* tetragonal Ag₂BeSiS₄ (space group I4̄): r2SCAN+rVV10 volume 18.9 Å³ per atom